DFT results

An ordered monolayer of the phosphonic acid C4H11O3P (R-PO(OH)2 → RPO3H* + ½ H2, R = butyl) on bare Ta(110) (5.21 molecules per nm², 2 per cell) was studied in r2SCAN+rVV10 on rev-vdW-DF2 geometries (remark: not checked against measurements), where its Φ_bare equals 5.00 eV.
Within optB88-vdW on rev-vdW-DF2 geometries, an ordered monolayer of the alkyne C20H38 (R-C≡CH → RCC* + ½ H2, R = octadecyl) on pristine Mo(110) (3.58 molecules per nm², 1 per cell) (remark: not checked against measurements; noisy by about 0.05 eV) is found to have a Φ_bare of 4.85 eV.
Within optB88-vdW on rev-vdW-DF2 geometries, an ordered monolayer of the phosphonic acid C2H7O3P (R-PO(OH)2 → RPO3H* + ½ H2, R = ethyl) on bare Cu(111) (5.21 molecules per nm², 2 per cell) (remark: not checked against measurements; noisy by about 0.05 eV) is found to have a Φ_bare of 5.08 eV.
An ordered monolayer of the thiol C12H26S (R-SH → RS* + ½ H2, R = dodecyl) on pristine Au(111) (5.49 molecules per nm², 2 per cell) was studied in optB88-vdW on rev-vdW-DF2 geometries (remark: not checked against measurements; noisy by about 0.05 eV; without the herringbone reconstruction), where its Φ_bare equals 5.49 eV.
Within optB88-vdW on rev-vdW-DF2 geometries, an ordered monolayer of the carboxylic acid C9H18O2 (R-COOH → RCOO* + ½ H2, R = octyl) on bare Ag(111) (3.97 molecules per nm², 2 per cell) (remark: not checked against measurements; noisy by about 0.05 eV) is found to have a Φ_bare of 4.81 eV.
Within optB88-vdW on rev-vdW-DF2 geometries, an ordered monolayer of the amine C4H11N (R-NH2 → RNH2*, R = butyl) on pristine Ru(0001) (3.97 molecules per nm², 1 per cell) (remark: not checked against measurements; noisy by about 0.05 eV) is found to have a Φ_bare of 5.32 eV.
An ordered monolayer of the amine C4H11N (R-NH2 → RNH2*, R = butyl) on pristine W(110) (3.54 molecules per nm², 1 per cell) was studied in optB88-vdW on rev-vdW-DF2 geometries (remark: not checked against measurements; noisy by about 0.05 eV), where its Φ_bare equals 5.05 eV.